First-principles data

Crystal & System & Theory & Remark & Result \\
\hline
solid Ga2(C8H5F3NO)2(OtBu)4 (C8H5F3NO has SMILES [O-]C(=Cc1ccccn1)C(F)(F)F) & molecular crystal, space group P21/c, 4 formula units per primitive cell, hypothetical packing copied from the Al analogue & rev-vdW-DF2 & - & volumetric mass density 1.478 g/cc; unit-cell length along the unique axis 20.170 Å \\
atomic F adsorbed on the Al-terminated (110) surface of D0₂₃ ZrAl3 & 1.47 nm² cell & r2SCAN+rVV10//rev-vdW-DF2 & not checked against measurements; the surface itself rearranges; may be far too high, as forms that rebuild the surface were set aside & E_f per adsorbate at 14.3 nm⁻² (average, referenced to F2(g)) -4.72 eV; E_f per adsorbate at 16.3 nm⁻² (average, referenced to F2(g)) -4.69 eV \\